We ran r2SCAN+rVV10 on one Sb adatom at the triangular-microfaceted B step of the Ir(111) surface (remark: the program warned about an electronic state) and found that its adatom energy at the step bottom relative to the terrace is -0.643 eV. When one Cr adatom at the triangular-microfaceted B step of the Au(111) surface is calculated with GGA-PBEsol, the adatom energy at the step bottom relative to the terrace is -0.770 eV. We ran RPBE on an isolated In adatom at the A-type step (square microfacet) of Hf(0001) (remark: the program warned about an electronic state; the slab's magnetism may be an artefact) and found that its adatom energy at the step bottom relative to the terrace is -0.431 eV. When a single Cu adatom at a B step (with a triangular microfacet) of Pd(111) is calculated with RPBE (remark: the slab's magnetism may be an artefact), the adatom energy at the step bottom relative to the terrace is -0.552 eV. When one Co adatom at the triangular-microfaceted B step of the Ru(0001) surface is calculated with RPBE, the adatom energy at the step bottom relative to the terrace is -0.467 eV. We ran RPBE on a single Mo adatom at an A step (with a square microfacet) of Ag(111) (remark: the adatom is metastable, as it's lower once it enters or rearranges the surface) and found that its adatom energy at the step bottom relative to the terrace is -0.567 eV. We ran r2SCAN+rVV10 on a single Pd adatom at a close-packed step of fcc Co(100) and found that its adatom energy at the step bottom relative to the terrace is -0.546 eV. We ran RPBE on an isolated Pt adatom at the A-type step (square microfacet) of Ti(0001) and found that its adatom energy at the step bottom relative to the terrace is -0.429 eV. When one Mn adatom at the triangular-microfaceted B step of the Os(0001) surface is calculated with r2SCAN+rVV10, the adatom energy at the step bottom relative to the terrace is -0.461 eV. We ran RPBE on one Mo adatom at the triangular-microfaceted B step of the Re(0001) surface and found that its adatom energy at the step bottom relative to the terrace is -0.645 eV. We ran RPBE on a single Sn adatom at a close-packed step of Ta(110) and found that its adatom energy at the step bottom relative to the terrace is -0.801 eV. When a single Ti adatom at a B step (with a triangular microfacet) of Rh(111) is calculated with r2SCAN+rVV10 (remark: the slab's magnetism may be an artefact), the adatom energy at the step bottom relative to the terrace is -0.593 eV. When an isolated Cr adatom at a close-packed step edge of W(110) is calculated with r2SCAN+rVV10 (remark: functionals disagree on its spin; the slab's magnetism may be an artefact), the adatom energy at the step bottom relative to the terrace is -0.489 eV. We ran r2SCAN+rVV10 on a single Ag adatom at an A step (with a square microfacet) of Zn(0001) and found that its adatom energy at the step bottom relative to the terrace is -1.021 eV. We ran RPBE on one Ru adatom at the triangular-microfaceted B step of the Mg(0001) surface (remark: the adatom is metastable, as it's lower once it enters or rearranges the surface; functionals disagree on its spin) and found that its adatom energy at the step bottom relative to the terrace is -1.216 eV. We ran r2SCAN+rVV10 on one Cr adatom at the triangular-microfaceted B step of the Pt(111) surface (remark: the slab's magnetism may be an artefact) and found that its adatom energy at the step bottom relative to the terrace is -0.729 eV.